Computed values

compound	case	method	result
reactant complex of the gas-phase reaction Al(CH3)3 + cyclo[NHSiH2NHSiH2] → Al(cyclo[NSiH2NHSiH2])(CH3)2 + CH4	singlet; second reactant: a molecular model of a silazane ring of two Si; surface modeled: silicon nitride	ωB97X-D3(BJ)	length of the Al–C bond that is cleaved in the reaction 1.98 Å; Al-C Mayer bond order (bond broken by the reaction) 1.05; length of the H–N bond that is cleaved in the reaction 1.01 Å; H-N Mayer bond order (bond broken by the reaction) 0.90; r_Al–N (bond formed during the reaction) 2.06 Å; Mayer bond order of the Al–N bond formed in the reaction 0.45
gas-phase reaction Al(CH3CH(CH3)O)(CH3)2 + Si(OOH)(OSiH3)3 → Al(OOSi(OSiH3)3)(CH3CH(CH3)O)(CH3) + CH4	second reactant: a molecular model of a hydroperoxide; surface modeled: silica	ωB97X-D3(BJ)	length of the first reactant's aluminum–carbon bond undergoing reaction 1.95 Å; Mayer's bond order for the reacting aluminum-carbon bond in the first-listed reactant 1.08; Al Hirshfeld charge (first reactant) 0.61 e; H–O bond length (reacting bond, second reactant) 0.97 Å; Mayer bond order in reactant 2 of the H–O bond involved in the reaction 0.96
gaseous AlPhCl2	name: dichloro(phenyl)aluminium	ωB97X-D3(BJ)	centre-to-ligand Al–C distance 1.915 Å; centre-to-ligand Al–Cl distance 2.085 Å; θ_C-Al-Cl 121 deg; angle Cl-Al-Cl 118 deg
insertion reaction Al(CH$_{3}$)$_{2}$Cl + SiCl$_{2}$ → Al(SiCl$_{2}$CH$_{3}$)(CH$_{3}$)Cl in the gas phase	-	ωB97X-D3(BJ)	length of the first reactant's aluminum–carbon bond undergoing reaction 1.94 Å; Mayer's bond order for the reacting aluminum-carbon bond in the first-listed reactant 1.10; Al Hirshfeld charge (first reactant) 0.58 e
gaseous AlMe(vinyl)⁻	singlet, anion of: methyl(vinyl)aluminium	ωB97X-D3(BJ)	centre-to-ligand Al–C distance 2.051 Å; angle C-Al-C 96 deg
gaseous AlMe3(SMe2)	-	PBE0-D3(BJ)	r(Al-C) between the central atom and the ligand 1.974 Å; r(Al-S) between the central atom and the ligand 2.493 Å; intrinsic atomic orbital charge on the central Al 0.97 e; net Bader charge on the Al center 2.32 e
the transition state of the gas-phase ligand exchange Ir(MeCp)(chd) + AlCl3 → Ir(chd)Cl + Al(MeCp)Cl2	singlet path, step 1 of 2; chd: 1,3-cyclohexadiene	ωB97X-D3(BJ)	r_Al–C (bond formed during the reaction) 2.12 Å; Mayer bond order of the Al–C bond formed in the reaction 0.67
gaseous Al(iPr)Cl2⁻	doublet, anion of: dichloro(isopropyl)aluminium	ωB97X-D3(BJ)	centre-to-ligand Al–C distance 2.005 Å; centre-to-ligand Al–Cl distance 2.216 Å; smallest C–Al–Cl bond angle 106 deg; largest C–Al–Cl bond angle 108 deg; angle Cl-Al-Cl 107 deg
reactant complex of the gas-phase ligand exchange Al(CH3)2Cl + Al(CH3)2Cl → Al(CH3)Cl2 + Al(CH3)3	2S+1 = 1	ωB97X-D3(BJ)	r_Al–C (bond formed during the reaction) 4.22 Å; Mayer bond order of the Al–C bond formed in the reaction 0.00
exchange reaction AlF$_{3}$(g) + Al(CH$_{3}$)$_{3}$(g) → Al(CH$_{3}$)F$_{2}$(g) + Al(CH$_{3}$)$_{2}$F(g)	-	ωB97X-D3(BJ)	Al-C distance (new bond, first product) 1.92 Å; Mayer bond order of the new Al-C bond in the first product 1.13; Hirshfeld stockholder charge on the first product's aluminum atom 0.73 e; Al-F distance (new bond, second product) 1.67 Å; Mayer bond order of the new Al-F bond in the second product 1.06; Al Hirshfeld charge (product 2) 0.65 e
the transition state of the gas-phase ligand exchange Mo(CH2CHCH2)Cp(CO)2 + AlH3 → MoHCp(CO)2 + AlH2(CH2CHCH2)	singlet path, step 1 of 2	ωB97X-D3(BJ)	r_Al–C (bond formed during the reaction) 2.16 Å; Mayer bond order of the Al–C bond formed in the reaction 0.55
gaseous AlMeCl2(SMe2)	-	PBE0-D3(BJ)	r(Al-C) between the central atom and the ligand 1.941 Å; r(Al-Cl) between the central atom and the ligand 2.142 Å; r(Al-S) between the central atom and the ligand 2.427 Å; intrinsic atomic orbital charge on the central Al 0.91 e; net Bader charge on the Al center 2.37 e